formula; system; functional; remark; result
O vacancy plus H close to the interface between orthorhombic-phase Hf0.5Zr0.5O2(100) and amorphous SiO2; 0.3 Å from interface 2, on the orthorhombic Hf0.5Zr0.5O2 side; r2SCAN; "one site in one model; the passivant doesn't stay bonded at the defect; includes a wider rearrangement of the stack; its depth differs with its charge; not checked against measurements"; binding energy (positive if bound) relative to a free H atom (Fermi level at the CBM of orthorhombic Hf0.5Zr0.5O2) 1.68 eV
P on Si's site with added H near the interface of SiO2 on the polar faces of 4H-SiC; 5.8 Å into the 4H-SiC from interface 1, the Si face, (0001), of 4H-SiC against SiO2; r2SCAN; "one site in one model; the passivant doesn't stay bonded at the defect; not checked against measurements"; "binding energy relative to an isolated H atom (positive if bound) with the Fermi level at the 4H-SiC valence band maximum 0.97 eV; energy cost of removing the bound H as a free atom with EF at mid-gap of 4H-SiC 0.28 eV; H binding energy Eb (free-atom reference, positive if bound, EF at the 4H-SiC CBM) 1.58 eV"
V_O–H complex near the Al2O3/GaN(0001) interface; 1.1 Å into amorphous Al2O3 from interface 1 (Ga face, (0001), of GaN); r2SCAN; "one site in one model; includes a wider rearrangement of the stack; a lower structure may be missing; the passivant doesn't stay bonded at the defect; not checked against measurements"; "Eb(H) at constant q = +2 (vs. free H atom, Eb > 0 means bound) 1.37 eV; energy released on binding a free H atom when EF lies at the top of the GaN valence band 3.06 eV"
O dangling bond (backed by one Si) with added H near the interface of SiO2 on Si(111) (model 2); at a depth of 0.7 Å in amorphous SiO2 from interface 2; r2SCAN; "one site in one model; a lower structure may be missing; the same calculation in HSE06 missed its lab check"; "Eb(H) at constant q = 0 (vs. free H atom, Eb > 0 means bound) 4.34 eV; energy gained on binding a free hydrogen atom when the Fermi level lies at the valence band maximum of silicon 4.34 eV; binding energy relative to an isolated H atom with the Fermi level at Si midgap (positive = bound) 4.13 eV; Eb vs. free H atom (EF = EC of Si, positive if bound) 3.75 eV"
C_O + H near the interface of amorphous Al2O3 on amorphous InGa3Zn2O8; at a depth of 1.0 Å in amorphous InGa3Zn2O8 from interface 1; HISS; "one site in one model; not checked against measurements"; Eb(H) at constant q = -1 (vs. free H atom, Eb > 0 means bound) 4.26 eV
oxygen vacancy with incorporated hydrogen near the interface between amorphous SiO2 and the amorphous InGaZnO4 beneath it; at a depth of 3.1 Å in amorphous InGaZnO4 from interface 2; r2SCAN; "one site in one model; a lower structure may be missing; the passivant doesn't stay bonded at the defect; an unsure charge correction; its depth differs with its charge; not checked against measurements"; "energy released on binding a free H atom, with the Fermi level at the valence-band maximum of amorphous InGaZnO4 4.39 eV; binding energy Eb referenced to an isolated H atom, positive for a bound state, for the Fermi level at the middle of the amorphous InGaZnO4 band gap 3.64 eV"
C on Si's site with added H near the interface of Si3N4 on Si(001); 3.8 Å into the Si from interface 1; HISS; "one site in one model; not checked against measurements"; "Eb(H) at constant q = 0 (vs. free H atom, Eb > 0 means bound) 2.20 eV; energy gained on binding a free hydrogen atom when the Fermi level lies at the valence band maximum of silicon 3.67 eV; binding energy relative to an isolated H atom with the Fermi level at Si midgap (positive = bound) 2.97 eV; Eb vs. free H atom (EF = EC of Si, positive if bound) 2.26 eV"
near-interface Si dangling bond (three N neighbours) with an extra H, Si3N4 on GaN(1-100); at a depth of 4.5 Å in amorphous Si3N4 from interface 1; HSE06; "one site in one model; a lower structure may be missing; not checked against measurements"; "Eb(H) at constant q = +1 (vs. free H atom, Eb > 0 means bound) 1.52 eV; Eb(H) at constant q = 0 (vs. free H atom, Eb > 0 means bound) 3.83 eV; energy released on binding a free H atom when EF lies at the top of the GaN valence band 2.43 eV; energy cost of removing the bound H as a free atom with EF at mid-gap of GaN 2.20 eV; energy cost of removing the bound H as a free atom with EF at the conduction band edge of GaN 3.80 eV"
Sn_Ga + H near the interface of amorphous HfO2 on amorphous InGa3Zn2O8; at a depth of 1.2 Å in amorphous InGa3Zn2O8 from interface 1; HSE06; "one site in one model; includes a wider rearrangement of the stack; its depth differs with its charge; not checked against measurements"; Eb(H) at constant q = 0 (vs. free H atom, Eb > 0 means bound) 3.12 eV
O vacancy plus H close to the interface between orthorhombic-phase HfO2(100) and amorphous SiO2; 0.7 Å from interface 1, on the orthorhombic HfO2 side; HSE06; "one site in one model; not checked against measurements"; "Eb(H) at constant q = +1 (vs. free H atom, Eb > 0 means bound) 3.73 eV; Eb(H) at constant q = 0 (vs. free H atom, Eb > 0 means bound) 3.00 eV; Eb(H) at constant q = -1 (vs. free H atom, Eb > 0 means bound) 3.20 eV; binding energy (positive if bound) relative to a free H atom (Fermi level at the CBM of orthorhombic HfO2) 3.08 eV"
oxygen vacancy with incorporated hydrogen near the interface between amorphous ZrO2 and the amorphous Al2O3 beneath it; at a depth of 1.9 Å in amorphous Al2O3 from interface 1; r2SCAN; "one site in one model; includes a wider rearrangement of the stack; not checked against measurements"; "Eb(H) at constant q = +1 (vs. free H atom, Eb > 0 means bound) 4.25 eV; energy required to remove the H atom to a free atom, with the Fermi level at the CBM of amorphous ZrO2 2.71 eV"